When Pm-3m BaZrO3(100) on I41/amd Mg2NF(001) is calculated with r2SCAN+rVV10 with HSE06 band edges, the barrier height for holes going from the film to the substrate is -0.946 eV and the barrier height for electrons going from the substrate to the film is 0.0605 eV. We ran r2SCAN on Re3Hf deposited on ZrO2 (remark: a learned potential made the glass) and found that its vacuum WF of the gate electrode with the dielectric removed is 3.81 eV and its unrelaxed W_sep is 3.51 J m⁻². We ran r2SCAN+rVV10 with HSE06 band edges on the Fe(110) [Im-3m]/BN(110) [F-43m] interface (remark: this method failed a lab check: a barrier's change between two metals on one substrate) and found that its n-type barrier height is 2.94 eV and its p-type barrier height is 2.85 eV. We ran r2SCAN+rVV10 on the CaO(100) [Fm-3m]/MoSe2(0001) [P63/mmc] interface and found that its work of separation (WoS) is 0.406 J m⁻², its closest atomic contact across the interface is 3.19 Å and its interfacial dipole shift is -0.553 eV. We ran r2SCAN+rVV10 with HSE06 band edges on P-3m1 Ti2O(10-10) on Fm-3m CdO(100) (remark: this method failed a lab check: a barrier's change between two metals on one substrate) and found that its n-type barrier height is -1.17 eV and its p-type barrier height is 2.04 eV. When the ZnTe(100) [F-43m]/PbS(100) [Fm-3m] interface is calculated with r2SCAN+rVV10, the work of separation (WoS) is 0.629 J m⁻², the closest atomic contact across the interface is 2.36 Å and the interfacial dipole shift is 0.858 eV. We ran r2SCAN+rVV10 on P63mc CdBr2(0001) [4H polytype] on R-3c Al2O3(0001) and found that its work of separation (WoS) is 0.325 J m⁻², its closest atomic contact across the interface is 2.64 Å and its interfacial dipole shift is -0.544 eV. Measurements on Yb on Si (amorphous) find a Schottky barrier for holes of 0.97 eV (film, hydrogenated a-Si:H, slightly B-doped p-type, approximate value, diode quality factor 1.32). When the Yb/Si(001) metal-semiconductor junction is calculated with r2SCAN with HSE06 band edges, the n-type barrier height is 0.0839 eV and the p-type barrier height is 1.04 eV. When NiTl deposited on HfO2 is calculated with r2SCAN (remark: a learned potential made the glass), the vacuum WF of the gate electrode with the dielectric removed is 3.56 eV and the unrelaxed W_sep is 0.358 J m⁻². When the CaTi2O4(010) [Cmcm]/K3Sb(0001) [P63/mmc] interface is calculated with r2SCAN+rVV10 (remark: this method failed a lab check: work of separation), the work of separation (WoS) is 0.943 J m⁻². We ran r2SCAN on tetragonal Be3Ir4Si (No. 139) and found that its crystal density is 15.14 g/cm³, its energy relative to competing phases is -11 meV/atom, its E_coh is 6.28 eV atom⁻¹ and its DOS at the Fermi level is 0.21 per eV per atom. When the RbCaF3(110) [Pm-3m]/AgAlTe2(110) [I-42d] interface is calculated with r2SCAN+rVV10, the work of separation (WoS) is 0.816 J m⁻², the closest atomic contact across the interface is 1.76 Å and the interfacial dipole shift is -0.984 eV. When the junction between In0.5Ga0.5As0.9375Sb0.0625 and Al0.125Ga0.875As0.625Sb0.375, (001) orientation, at the in-plane lattice constant of InP is calculated with HSE06 + SOC, the barrier height for electrons going from the first layer to the second layer is 0.448 eV, the barrier height for holes going from the first layer to the second layer is -0.202 eV, the calculated energy gap of the first layer is 0.562 eV and the calculated energy gap of the second layer is 0.809 eV. When the SiO2(001) [P41212]/InSe(0001) [P63/mmc] interface, fit 2 is calculated with r2SCAN+rVV10 with HSE06 band edges, the barrier height for holes going from the film to the substrate is -3.22 eV and the barrier height for electrons going from the substrate to the film is 3.21 eV. We ran r2SCAN with hybrid band edges on the 4H-SiC–La0.6Si0.4O1.46N0.16 interface (remark: a learned potential made the glass) and found that its barrier height for holes going from the semiconductor to the insulator is 0.919 eV. When Au on CdTe is measured, the Schottky barrier for electrons is 0.71 eV (298 K, vacuum-cleaved surface, capacitance intercept) and the Schottky barrier for holes is 0.73 eV (interface Fermi level relative to valence-band maximum). We ran r2SCAN with HSE06 band edges on the Au/CdTe(001) metal-semiconductor junction (remark: this method failed a lab check: a barrier's change between two contacts on one III–V crystal; this method failed a lab check: a barrier's change between two nitrides or other such compounds on Si or Ge) and found that its n-type barrier height is 0.428 eV and its p-type barrier height is 0.815 eV.